DFT results

Compound & Symmetry & System & Functional & Remark & Result \\
\hline
h-boron nitride & - & Va_N-B_N associate & PBE0 & - & pairing energy (positive means attraction) for (B_N–Va_N)¹⁺ from B_N⁰ + Va_N¹⁺ 0.82 eV; pairing energy (positive means attraction) for (B_N–Va_N)⁰ from B_N⁰ + Va_N⁰ 2.02 eV \\
trigonal Mg₂SrS₃ & P-3m1 & N_S center, 2d (1/3, 2/3, z) with z = 0.8, growth limit where the defect's ΔH_f is lowest & r2SCAN with HSE06 band edges & - & formation energy at the VBM for charge state +3 0.70 eV; formation energy at the VBM for charge state +2 0.94 eV; formation energy at the VBM for charge state 0 2.51 eV; formation energy at the VBM for charge state -1 3.54 eV \\
hexagonal Zr₅Hf & P6/mmm & neutral Va_Zr center, 4h (1/3, 2/3, z) site with z = 0.25, under zirconium-rich conditions & r2SCAN & - & energy of formation 1.87 eV \\
monoclinic Bi₃LaSe₆ & P2₁/m & Va_Se center, 2e Wyckoff site, (x, y, z) = (0.57, 0.25, 0.4) & DD-RSH-CAM & further charges may be stable & (2+/0) transition level above the valence band 0.76 eV; (2+/0) transition level below the conduction band 0.83 eV; (0/2−) transition level above the valence band 1.29 eV; (0/2−) transition level below the conduction band 0.30 eV \\